Q: What does PET-OMat-S (machine-learned potential) give for GdCuGa2 (Cmmm)?
A: The formation energy from the elements is -0.51 eV atom⁻¹.

Q: What does SevenNet-0 (machine-learned potential) give for YScGa₂N₄ (Cm, No. 8)?
A: The formation energy from the elements is -0.93 eV atom⁻¹.

Task: estimate the DFT (PBEsol) result for TaWMo (I4mm, No. 107).
Answer: formation energy from the elements -0.15 eV atom⁻¹

Q: What does PET-OMat-S (machine-learned potential) give for ZrNbNi₂Si₄ (Pmmm, No. 47)?
A: The formation energy from the elements is -0.24 eV atom⁻¹.

Task: estimate the DFT (PBE) result for TaSi₂CGe₂ (Cm, No. 8).
Answer: formation energy from the elements 0.31 eV atom⁻¹

Q: What does MACE-MPA-0 (machine-learned potential) give for NbAl₁₂ (Im3̄, No. 204)?
A: The formation energy from the elements is -0.11 eV atom⁻¹.

Task: estimate the DFT (LDA) result for TiSiC2 (R3m).
Answer: formation energy from the elements -0.07 eV atom⁻¹

Q: What does DFT (PBEsol) give for In₄GaAs₂Sb₃ (I4̄m2, No. 119)?
A: The formation energy from the elements is -0.11 eV atom⁻¹.

Task: estimate the PBE+U result for NaBaCrF₆ (P3̄1c, No. 163).
Answer: formation energy from the elements -3.49 eV atom⁻¹

Task: estimate the PW91 result for Si₂N₂O (disilicon dinitride oxide) (Cmc2₁, No. 36) (remark: doubtful: it includes the strain energy of another functional's geometry).
Answer: formation energy from the elements -1.59 eV atom⁻¹
When it is measured, the formation enthalpy is -925 kJ/mol (sinoite, 298.15 K).

Q: What does SevenNet-l3i5 (machine-learned potential) give for NbSi₇C₈ (P3m1, No. 156)?
A: The formation energy from the elements is -0.18 eV atom⁻¹.

Q: What does DFT (PBEsol) give for NbReS₂Te₂ (P6̄m2, No. 187) (remark: doubtful: it includes the strain energy of another functional's geometry)?
A: The formation energy from the elements is -0.30 eV atom⁻¹.

Task: estimate the DFT (PBE) result for NbV₃O₈ (Pmmm, No. 47) (remark: doubtful: it includes the strain energy of another functional's geometry).
Answer: formation energy from the elements -2.47 eV atom⁻¹

Task: estimate the SevenNet-l3i5 (machine-learned potential) result for GeCSe4 (C2).
Answer: formation energy from the elements 0.21 eV atom⁻¹

Q: What does PBE+U give for CdV₂P₂O₁₀ (Fdd2, No. 43)?
A: The formation energy from the elements is -2.49 eV atom⁻¹.

Q: What does DFT (LDA) give for In₂GaAl₂Sb₅ (Imm2, No. 44)?
A: The formation energy from the elements is -0.15 eV atom⁻¹.